Calculated properties

Crystal & System & Functional & Remark & Result \\
\hline
aqueous cleavage of the Si-O bond of Si(OH)3-OCH3 (a cluster model of deposited SiO2) by HF & associative attack at 1 molar etchant, with 3 more water molecules included explicitly & r2SCAN-D4/SMD//B3LYP-D4 & this method missed its lab check & relative Gibbs energy of the pre-reactive complex (25 °C, separated reactants as zero) 8.1 kJ mol⁻¹; G$_{rel}$ of the 1st TS (forming Si–F bond, 25 °C, zero at separated reactants) 56.1 kJ mol⁻¹; G(first intermediate, adduct) − G(separated reactants) at 25 °C 26.3 kJ mol⁻¹; Gibbs free energy of TS2 (2 H transfers) relative to the separated reactants at 25 °C 30.4 kJ mol⁻¹; Gibbs free energy of the second intermediate (adduct) relative to the separated reactants at 25 °C 13.9 kJ mol⁻¹; Gibbs free energy of TS3 (Si-O bond cleavage) relative to the separated reactants at 25 °C 19.9 kJ mol⁻¹ \\
aqueous cleavage of the Si-O bond of Si(CH3)3-OSi(OH)3 (a cluster model of a silylated oxide or low-k film) by two HF & 3 additional explicit water molecules, 1 M preassociated etchant, direct pathway without adduct formation & ωB97M-V/C-PCM//B3LYP-D4 & this method missed its lab check & relative Gibbs energy of the pre-reactive complex (25 °C, separated reactants as zero) 37.7 kJ mol⁻¹; relative Gibbs energy of the TS at 25 °C (Si-F formation, Si-O cleavage and 5 H transfers, separated reactants = 0) 107.1 kJ mol⁻¹; Gibbs free energy change from the separated reactants to the product complex at 25 °C 21.5 kJ mol⁻¹ \\
Si–O bond cleavage in Si(OSiH$_{3}$)$_{2}$Cl-OSiH$_{3}$ (a cluster model of SiO$_{2}$) by HF$_{2}$⁻ in aqueous solution & associative attack at 1 molar etchant, with 3 more water molecules included explicitly & ωB97M-V/C-PCM//B3LYP-D4 & this method missed its lab check & relative Gibbs energy of the pre-reactive complex (25 °C, separated reactants as zero) 41.6 kJ mol⁻¹; G$_{rel}$ of the 1st TS (forming Si–F bond, 25 °C, zero at separated reactants) 39.7 kJ mol⁻¹; G(first intermediate, adduct) − G(separated reactants) at 25 °C 13.2 kJ mol⁻¹; Gibbs free energy of the second intermediate (adduct) relative to the separated reactants at 25 °C 42.7 kJ mol⁻¹; Gibbs free energy of TS3 (Si-O bond cleavage) relative to the separated reactants at 25 °C 58.6 kJ mol⁻¹; Gibbs free energy change from the separated reactants to the product complex at 25 °C -4.7 kJ mol⁻¹ \\
Ge–O bond cleavage in GeCl$_{2}$(OH)-OGeH$_{3}$ (a cluster model of GeO$_{2}$) by OH⁻ in aqueous solution & associative attack at 1 molar etchant, with 3 more water molecules included explicitly & LC-ωPBE-D3(BJ)/SMD//B3LYP-D4 & this method missed its lab check & relative Gibbs energy of the pre-reactive complex (25 °C, separated reactants as zero) -16.5 kJ mol⁻¹; first transition-state Gibbs energy referenced to infinitely separated reactants (germanium–oxygen bond formation and 2 hydrogen transfers, 25 °C) 22.8 kJ mol⁻¹; G(first intermediate, adduct) − G(separated reactants) at 25 °C -53.1 kJ mol⁻¹; Gibbs free energy of TS2 (Ge–O bond formation) relative to the separated reactants at 25 °C -14.7 kJ mol⁻¹; Gibbs free energy of the second intermediate (adduct) relative to the separated reactants at 25 °C -20.5 kJ mol⁻¹; Gibbs free energy of TS3 (3 H transfers) relative to the separated reactants at 25 °C 5.5 kJ mol⁻¹ \\
the aqueous oxidation of the Si-Si bond of SiH2(OH)-SiH2BH3⁻ (a cluster model of boron-doped silicon) by HO2⁻ & 3 further explicit waters, etchant at 1 mol/L, multistep oxidation & r2SCAN-D4/SMD//B3LYP-D4 & this method missed its lab check; continuum solvation is poor at so high a charge & relative Gibbs energy of the pre-reactive complex (25 °C, separated reactants as zero) -2.0 kJ mol⁻¹; G$_{rel}$ of the 1st TS (forming Si–O bond, 25 °C, zero at separated reactants) 30.3 kJ mol⁻¹; free energy ΔG of the reaction intermediate referenced to infinitely separated reactants (adduct, 25 °C) 19.2 kJ mol⁻¹; ΔG(25 °C) for separated reactants → TS2 (Si–Si and O–O cleavage with Si–O formation and H transfer) 10.6 kJ mol⁻¹; Gibbs free energy change from the separated reactants to the product complex at 25 °C -520.2 kJ mol⁻¹ \\
Si–Cl bond cleavage in Si(OH)$_{3}$-Cl by H2O in aqueous solution & in neat water with 3 additional explicit waters, associative route & ωB97M-V/SMD//B3LYP-D4 & this method missed its lab check & relative Gibbs energy of the pre-reactive complex (25 °C, separated reactants as zero) 5.7 kJ mol⁻¹; G$_{rel}$ of the 1st TS (forming Si–O bond, 25 °C, zero at separated reactants) 39.2 kJ mol⁻¹; free energy ΔG of the reaction intermediate referenced to infinitely separated reactants (adduct, 25 °C) 18.5 kJ mol⁻¹; G$_{rel}$(TS2) at 25 °C (Si–Cl bond rupture, isolated reactants = 0) 20.1 kJ mol⁻¹; Gibbs free energy change from the separated reactants to the product complex at 25 °C -20.5 kJ mol⁻¹ \\
Si-Si bond breaking by H2O with the aid of F⁻(aq) for silicon modeled as a Si(OH)$_{3}$-SiH$_{3}$ cluster & associative attack at 1 molar etchant, with 3 more water molecules included explicitly & DLPNO-CCSD(T)/CBS//B3LYP-D4 plus ωB97M-V/SMD solvation & this method missed its lab check & relative Gibbs energy of the pre-reactive complex (25 °C, separated reactants as zero) 12.3 kJ mol⁻¹; G$_{rel}$ of the 1st TS (forming Si–O bond, 25 °C, zero at separated reactants) 64.7 kJ mol⁻¹; G(first intermediate, adduct) − G(separated reactants) at 25 °C 62.8 kJ mol⁻¹; ΔG(separated reactants → TS2) at 25 °C (H transfer with Si–Si bond breaking) 82.0 kJ mol⁻¹; Gibbs free energy of the second intermediate (bond cleaved, new group on the central atom) relative to the separated reactants at 25 °C 50.4 kJ mol⁻¹; Gibbs free energy of TS3 (3 H transfers) relative to the separated reactants at 25 °C 53.9 kJ mol⁻¹ \\
H$_{3}$PO$_{4}$-promoted Si–O hydrolysis in water of Si(CH$_{3}$)$_{2}$(OH)-OSiH$_{3}$ (a cluster model of low-k organosilicate glass) & associative attack at 1 molar etchant, with 3 more water molecules included explicitly & r2SCAN-D4/SMD//B3LYP-D4 & this method missed its lab check & relative Gibbs energy of the pre-reactive complex (25 °C, separated reactants as zero) 16.6 kJ mol⁻¹; first transition-state Gibbs energy referenced to infinitely separated reactants (silicon–oxygen bond formation and 2 hydrogen transfers, 25 °C) 92.3 kJ mol⁻¹; free energy ΔG of the reaction intermediate referenced to infinitely separated reactants (adduct, 25 °C) 94.6 kJ mol⁻¹; G$_{rel}$ of transition state 2 (H transfer and Si–O bond rupture, 25 °C, zero at the isolated reactants) 94.5 kJ mol⁻¹; Gibbs free energy change from the separated reactants to the product complex at 25 °C 14.4 kJ mol⁻¹ \\